Computed values

Q: What does r²SCAN, for one domain at 0 K give for LiBa(CO3)F (space group P-6)?
A: The abs(d_33) is 0.0 pC/N.

Q: What does r²SCAN, for one domain at 0 K give for calcium iridium hydride (Ca2IrH5) (space group I4mm)?
A: The abs(d_33) is 2.4 pC/N.

Task: estimate the r²SCAN, for one domain at 0 K result for HK2NbO4 (space group Cc).
Answer: abs(d_33) 9.0 pC/N

Q: What does r²SCAN, for one domain at 0 K give for Ba3Ga3Ge2TaO14 (space group P321)?
A: The abs(d_33) is 0.0 pC/N.

Q: What does r²SCAN, for one domain at 0 K give for lithium beryllium chloride (Li2BeCl4) (space group Pmn21)?
A: The abs(d_33) is 10.7 pC/N.

Task: estimate the r²SCAN+rVV10, for one domain at 0 K result for sodium lithium zinc phosphide (NaLi2Zn3P3) (space group Imm2).
Answer: abs(d_33) 1.2 pC/N

Task: estimate the r²SCAN, for one domain at 0 K result for barium lanthanum gallium oxide (BaLaGaO4) (space group I4mm).
Answer: abs(d_33) 1.2 pC/N

Q: What does r²SCAN, for one domain at 0 K give for lithium calcium tin selenide (Li2CaSnSe4) (space group I-42m)?
A: The abs(d_33) is 0.0 pC/N.

Q: What does r²SCAN, for one domain at 0 K give for CsNb3O12SeTe (space group P63)?
A: The abs(d_33) is 6.4 pC/N.

Q: What does r²SCAN, for one domain at 0 K give for CsClO3 (space group R3m)?
A: The abs(d_33) is 4.4 pC/N.

Q: What does a symmetry test for piezoelectricity give for GeNa2S4Zn (space group C2/c)?
A: The abs(d_33) is 0.0 pC/N, the max. k_t² is 0.0 %, the maximum longitudinal piezoelectric strain coefficient is 0.0 pC/N, the highest longitudinal piezoelectric stress constant is 0.00 C/m2, the highest e31,f of a substrate-clamped film is 0.00 C/m2 and the g_33,max is 0 mV m/N.

Task: estimate the r²SCAN+rVV10, for one domain at 0 K result for zinc chloride (ZnCl2) (space group P3121).
Answer: abs(d_33) 0.0 pC/N